{"compound": "Mg2Ga", "space_group": "R32", "system": "neutral Mg vacancy (V_{Mg}) (next to 4 Ga and 8 Mg), calculated in a cell of 24 atoms", "method": "DFT-r2SCAN", "density of states within about 0.4 eV of the Fermi level [states/eV per atom]": 0.355}
{"compound": "RuRh2Al3", "space_group": "P4/mmm", "system": "neutral antisite Ru on the Al sublattice (Ru_{Al}) (14-fold site), calculated in a cell of 24 atoms", "method": "optB88-vdW", "density of states within about 0.4 eV of the Fermi level [states/eV per atom]": 0.436}
{"compound": "PtPd9Bi2", "space_group": "P4/mmm", "method": "DFT-PBEsol", "density of states within about 0.4 eV of the Fermi level [states/eV per atom]": 0.991}
{"compound": "La3AuGa3Ge2", "space_group": "P31m", "method": "DFT-HSE06", "density of states within about 0.4 eV of the Fermi level [states/eV per atom]": 0.370}
{"compound": "Pd3AuP8", "space_group": "R-3", "system": "neutral Au-on-Pd antisite, 24-atom cell", "method": "BEEF-vdW", "density of states within about 0.4 eV of the Fermi level [states/eV per atom]": 0.394}
{"compound": "Sr4Ga3Ge", "space_group": "Pmm2", "method": "DFT-PBEsol", "density of states within about 0.4 eV of the Fermi level [states/eV per atom]": 0.691}
{"compound": "BaLaTi2O5", "space_group": "P4/mmm", "method": "r2SCAN-L", "density of states within about 0.4 eV of the Fermi level [states/eV per atom]": 0.377}
{"compound": "Sc3Si5", "space_group": "P31m", "system": "neutral H interstitial, 24-atom cell", "method": "vdW-DF-C09", "density of states within about 0.4 eV of the Fermi level [states/eV per atom]": 0.283}
{"compound": "Sr2HfAlO6", "space_group": "Fm-3m", "method": "MS-B86bl", "density of states within about 0.4 eV of the Fermi level [states/eV per atom]": 0.471}
{"compound": "RuPd7", "space_group": "Fm-3m", "system": "neutral Pd vacancy (next to 12 Pd), 32-atom cell", "method": "DFT-HSE06", "density of states within about 0.4 eV of the Fermi level [states/eV per atom]": 1.070}
{"compound": "NbPt12Al3", "space_group": "P4/mmm", "system": "Cd substituting for Al (site 2 of 2), 1 in 6", "method": "v2-sregTM", "density of states within about 0.4 eV of the Fermi level [states/eV per atom]": 0.506}
{"compound": "Sc4Rh2CoZn", "space_group": "R-3m", "system": "Ti substituting for Sc (next to 1 Co, 4 Rh, 6 Sc and 3 Zn), 1 in 16", "method": "optB88-vdW", "density of states within about 0.4 eV of the Fermi level [states/eV per atom]": 0.586}
{"compound": "Y2Ir3PdGa4", "space_group": "P-4m2", "system": "neutral Ga vacancy (V_{Ga}) (site 1 of 3), calculated in a cell of 30 atoms", "method": "r2SCAN+SOC", "density of states within about 0.4 eV of the Fermi level [states/eV per atom]": 0.472}
{"compound": "MgCu4Bi", "space_group": "F-43m", "system": "Bi-site Sn (Sn_{Bi}), on 1 of 4 sublattice sites", "method": "DFT-r2SCAN", "density of states within about 0.4 eV of the Fermi level [states/eV per atom]": 0.286}
{"compound": "Pt5S5Se3Te2", "space_group": "P3m1", "method": "HSE06+D3(BJ)", "remark": "doubtful: it relaxed to a cell whose proportions differ from the given one's by over 8%", "density of states within about 0.4 eV of the Fermi level [states/eV per atom]": 0.203}
{"compound": "ordered Cd0.75Hg0.25As2", "space_group": "C222", "method": "WC", "density of states within about 0.4 eV of the Fermi level [states/eV per atom]": 0.097}
{"compound": "WC-type niobium nitride", "space_group": "P-6m2", "system": "Nb-site Mo (Mo_{Nb}), 25% Mo doping", "method": "DFT-r2SCAN", "density of states within about 0.4 eV of the Fermi level [states/eV per atom]": 0.263}
{"compound": "TiNb5C2As2", "space_group": "Amm2", "method": "mBEEF", "density of states within about 0.4 eV of the Fermi level [states/eV per atom]": 0.486}
{"compound": "orthorhombic tungsten phosphide", "method": "AM05", "density of states within about 0.4 eV of the Fermi level [states/eV per atom]": 0.469}
{"compound": "SrCu2O3", "space_group": "Cmmm", "system": "Sr-site Rb (Rb_{Sr}), on 1 of 6 sublattice sites", "method": "DFT-r2SCAN", "density of states within about 0.4 eV of the Fermi level [states/eV per atom]": 0.285}
{"compound": "Ca3Cu6As3Sb2P", "space_group": "P31m", "method": "DFT-PBEsol", "density of states within about 0.4 eV of the Fermi level [states/eV per atom]": 0.524}
{"compound": "Mg5Sc4", "space_group": "I4/mmm", "method": "DFT (LDA)", "density of states within about 0.4 eV of the Fermi level [states/eV per atom]": 0.971}
{"compound": "Ti2V3Cu", "space_group": "R-3m", "method": "DFT-r2SCAN", "density of states within about 0.4 eV of the Fermi level [states/eV per atom]": 1.114}
{"compound": "Ti3Au5", "space_group": "P4/mmm", "method": "DFT-HSE06", "density of states within about 0.4 eV of the Fermi level [states/eV per atom]": 0.383, "spin polarisation near the Fermi level [%]": 15.99, "largest spin moment on one atom [μB]": 0.861}